- 1T-CrSe₂: rev-vdW-DF2 magnetic moment 0.7 μB/atom
- SnGeO2 (Cmc21), at 1 GPa: rev-vdW-DF2 lattice parameter along the a axis 4.663 Å, unit-cell parameter b 4.873 Å, c 11.23 Å, theoretical density 5.813 g/cm³, average nearest-neighbor distance 1.986 Å, min. Sn–1NN distance 2.155 Å
- Al₂YLaO₆ (No. 123): PBEsol formation energy per atom -3.4 eV per atom
- NaH₂PO₃Te (No. 8): PBEsol computed smallest valence-to-conduction band gap at the same k-point 2.868 eV
- Si2GeSn (P3m1), +2% biaxial strain in the (0001) plane: SevenNet-0 (machine-learned potential) (remark: without LO-TO splitting) highest-frequency Γ mode without LO–TO splitting 336 1/cm
- ordered Sn₀.₂₅Si₀.₂₅Ge₀.₅ (No. 156), -1% biaxial strain in the (0001) plane: GFN1-xTB (tight binding) E(ε) − E(0) 2.111 meV/atom, mean in-plane stress σ_∥ (positive = tensile) -1.293 GPa
- KPtS6I (P-31c): PET-OMat-S (machine-learned potential) formation energy per atom 0.1 eV per atom
- MoReS4 (P-6m2): PBE+D3(BJ) theoretical density 6.673 g/cm³, average nearest-neighbor distance 2.398 Å, lattice parameter along the a axis 3.143 Å, c 11.94 Å, avg. NN distance at the Mo site (6 neighbors) 2.400 Å